Calculated properties

HSE gives K3NdAc2Se6 [C2/m] (remark: 4f levels left out) a theoretical smallest valence-to-conduction band separation at the same k-point of 3.17 eV, a theoretical electronic band gap Eg with SOC included of 2.88 eV and a theoretical smallest direct gap including spin–orbit coupling (SOC) of 3.04 eV. r²SCAN predicts that LiPmPtSn [F-43m] (remark: 4f levels left out) has a theoretical smallest valence-to-conduction band separation at the same k-point of 1.50 eV, a theoretical electronic band gap Eg with SOC included of 0.84 eV and a theoretical smallest direct gap including spin–orbit coupling (SOC) of 1.37 eV. GW (G0W0@r2SCAN) gives PtS₈Sn₃ [#166] a theoretical smallest valence-to-conduction band separation at the same k-point of 2.18 eV, a quasiparticle weight at the valence band maximum of 0.76, a QP weight at the CBM of 0.77, a theoretical electronic band gap Eg with SOC included of 2.11 eV and a theoretical smallest direct gap including spin–orbit coupling (SOC) of 2.15 eV. HSE predicts that CrOF [P21/m] has a theoretical smallest valence-to-conduction band separation at the same k-point of 3.52 eV. HSE predicts that Na₃Np₂S₆Ti [#12] has a theoretical smallest valence-to-conduction band separation at the same k-point of 1.21 eV. HSE gives BaF₆W [#12] a theoretical smallest valence-to-conduction band separation at the same k-point of 2.26 eV. HSE gives C18H16N4O [C2/c] a theoretical smallest valence-to-conduction band separation at the same k-point of 3.80 eV and a theoretical electronic band gap Eg with SOC included of 3.73 eV. HSE gives Cs₂Dy₂HfS₆ [#12] (remark: 4f levels left out) a theoretical smallest valence-to-conduction band separation at the same k-point of 3.24 eV, a theoretical electronic band gap Eg with SOC included of 2.84 eV and a theoretical smallest direct gap including spin–orbit coupling (SOC) of 3.22 eV. HSE gives Gd₂O₇Ru₂ [#227] a theoretical smallest valence-to-conduction band separation at the same k-point of 1.78 eV. HSE predicts that ordered Hg₀.₅Cd₀.₅S [#31] has a theoretical smallest valence-to-conduction band separation at the same k-point of 1.24 eV, a theoretical electronic band gap Eg with SOC included of 1.23 eV and a theoretical smallest direct gap including spin–orbit coupling (SOC) of 1.23 eV. r2SCAN+U gives Ga₂O₆VZn [#15] a theoretical smallest valence-to-conduction band separation at the same k-point of 1.38 eV. r2SCAN+U+rVV10 predicts that AsBr₆NiRb [#149] has a theoretical smallest valence-to-conduction band separation at the same k-point of 2.57 eV. HSE predicts that zirconolite (CaO₇Ti₂Zr) [#15] has a theoretical smallest valence-to-conduction band separation at the same k-point of 4.65 eV and a theoretical electronic band gap Eg with SOC included of 4.60 eV. HSE gives PdPmSb [#216] (remark: 4f levels left out) a theoretical smallest valence-to-conduction band separation at the same k-point of 1.39 eV, a theoretical electronic band gap Eg with SOC included of 0.39 eV and a theoretical smallest direct gap including spin–orbit coupling (SOC) of 1.21 eV. HSE predicts that CrNa₂O₄ [#63] has a theoretical smallest valence-to-conduction band separation at the same k-point of 4.28 eV and a theoretical electronic band gap Eg with SOC included of 4.28 eV. HSE gives Na2CoTe2F [P-3m1] a theoretical smallest valence-to-conduction band separation at the same k-point of 1.16 eV and a theoretical electronic band gap Eg with SOC included of 0.00 eV. HSE predicts that Cd₄F₆Se [#166] has a theoretical smallest valence-to-conduction band separation at the same k-point of 1.29 eV, a theoretical electronic band gap Eg with SOC included of 1.14 eV and a theoretical smallest direct gap including spin–orbit coupling (SOC) of 1.14 eV. HSE predicts that Al₂Br₈InRb [#148] has a theoretical smallest valence-to-conduction band separation at the same k-point of 4.49 eV and a theoretical electronic band gap Eg with SOC included of 4.37 eV. HSE predicts that SrTa2O3(PO4)2 [R-3m] has a theoretical smallest valence-to-conduction band separation at the same k-point of 4.22 eV, a theoretical electronic band gap Eg with SOC included of 4.15 eV and a theoretical smallest direct gap including spin–orbit coupling (SOC) of 4.15 eV. HSE predicts that NiO₄PdSr [#74] has a theoretical smallest valence-to-conduction band separation at the same k-point of 2.07 eV. HSE gives C15H13KN2OS2 [P-1] a theoretical smallest valence-to-conduction band separation at the same k-point of 3.04 eV and a theoretical electronic band gap Eg with SOC included of 3.01 eV. HSE gives KPuMo2O8 [P-3m1] a theoretical smallest valence-to-conduction band separation at the same k-point of 2.59 eV. HSE predicts that Ba2MgRe2N6 [R-3m] has a theoretical smallest valence-to-conduction band separation at the same k-point of 2.89 eV, a theoretical electronic band gap Eg with SOC included of 2.52 eV and a theoretical smallest direct gap including spin–orbit coupling (SOC) of 2.87 eV. HSE gives C₁₀H₆Cl₄O₂P₂ [#4] a theoretical smallest valence-to-conduction band separation at the same k-point of 3.64 eV and a theoretical electronic band gap Eg with SOC included of 3.62 eV.